{"compound": "monoclinic Ga3AlN4", "space_group": "P21/m", "method": "HSEsol", "cell volume per atom [Å³ per atom]": 11.7}
{"compound": "cubic ScHf7Au8In8", "space_group": "F-43m", "method": "r²SCAN", "cell volume per atom [Å³ per atom]": 22.2}
{"compound": "Ga3TcN4", "space_group": "Pmn21", "method": "r²SCAN", "cell volume per atom [Å³ per atom]": 11.9}
{"compound": "rhombohedral NaSn2Sb2", "space_group": "R-3m", "method": "r²SCAN", "cell volume per atom [Å³ per atom]": 30.9}
{"compound": "tetragonal Ir2Cu3", "space_group": "P4/nmm", "method": "r²SCAN", "cell volume per atom [Å³ per atom]": 12.6}
{"compound": "monoclinic Ba4In7AlTe16", "space_group": "Pm", "method": "r2SCAN+rVV10", "cell volume per atom [Å³ per atom]": 37.6}
{"compound": "hexagonal MnTiW4Se12", "space_group": "P-6", "method": "r²SCAN", "cell volume per atom [Å³ per atom]": 21.9}
{"compound": "monoclinic KCu2PaSe4", "space_group": "C2/m", "method": "r²SCAN", "cell volume per atom [Å³ per atom]": 25.8}